| crystal | symmetry | case | method | work function [eV] |
|---|---|---|---|---|
| ScHf4NbSi4 | P4/m | (310) surface | r²SCAN | 3.86 |
| ScFe<sub>3</sub>B<sub>2</sub>(21-30) | P6/mmm, No. 191 | - | r²SCAN | 3.56 |
| L12 Cu<sub>3</sub>Au(221) | - | - | r²SCAN | 4.70 |
| FePt5 | Cmmm | (131) surface | r²SCAN | 5.44 |
| MgRhSb(100) | F-43m, No. 216 | - | r²SCAN | 3.99 |
| ε-Cu<sub>3</sub>Sn(121) | Pmmn, No. 59 | - | r²SCAN | 4.61 |
| MnAl3 | Cmcm | (111) surface | r²SCAN | 4.27 |
| Cr<sub>2</sub>Rh<sub>5</sub>(31-2) | C2/c, No. 15 | - | r²SCAN | 4.75 |
| ScMgIn | P63/mmc | (0001) surface | r²SCAN | 3.67 |
| Ta<sub>3</sub>NiB<sub>3</sub>(112) | Cmcm, No. 63 | spin polarisation off | r²SCAN | 4.26 |
| Co<sub>3</sub>In<sub>2</sub>Sn<sub>2</sub>(011) | Immm, No. 71 | - | r²SCAN | 4.46 |
| Fe5Co | Cmmm | (101) surface | r²SCAN | 4.13 |
| half-Heusler YNiBi(100) | - | spin polarisation off | GGA-PBEsol | 3.48 |
| Sc<sub>3</sub>ZnGa<sub>2</sub>(10-18) | P-3m1, No. 164 | - | r²SCAN | 3.60 |
| Th<sub>2</sub>OsSn(10-1) | P2<sub>1</sub>/m, No. 11 | - | r²SCAN+rVV10 | 3.03 |
| Nd<sub>3</sub>Bi<sub>7</sub>(001) | Immm, No. 71 | - | r²SCAN+rVV10 | 4.32 |
| Mn3Al2B2 | Cmmm | (150) surface | r²SCAN | 4.94 |
| Lu<sub>6</sub>Ni<sub>2</sub>Ga(011) | Immm, No. 71 | spin polarisation off | r²SCAN | 3.37 |
| BaGdZn<sub>2</sub>Ge<sub>2</sub>(01-12) | P-3m1, No. 164 | - | r²SCAN | 3.15 |
| Mn5Co3 | Cmmm | (221) surface | r²SCAN | 4.61 |
| Sc<sub>4</sub>PdZn<sub>3</sub>(111) | P4/mmm, No. 123 | - | r²SCAN | 3.67 |
| HfTa<sub>3</sub>Si<sub>2</sub>(110) | Fmm2, No. 42 | - | r²SCAN | 3.93 |
| TiTaRu<sub>2</sub>(331) | Fm-3m, No. 225 | - | r²SCAN | 4.08 |
| Ti<sub>6</sub>Ga<sub>2</sub>N(10-10) | P-3m1, No. 164 | - | r²SCAN | 4.24 |
| ScAu8 | I4/mmm | (301) surface | r²SCAN | 4.84 |
| HfZr2Rh3 | Immm | (110) surface | r²SCAN | 3.86 |
| IrGe<sub>2</sub>(331) | Fm-3m, No. 225 | - | r²SCAN | 4.73 |
| CaGeN(110) | P4/nmm, No. 129 | - | r²SCAN+rVV10 | 2.94 |
| ZrTi<sub>3</sub>(11-20) | P6<sub>3</sub>/mmc, No. 194 | - | r²SCAN | 3.41 |
| V7W2Mo2 | C2/m | (112) surface | r²SCAN | 4.69 |
| NbMo5 | Cmmm | (100) surface | r²SCAN | 4.49 |
| SrCu<sub>6</sub>As<sub>4</sub>(11-21) | P-6m2, No. 187 | - | r²SCAN | 4.36 |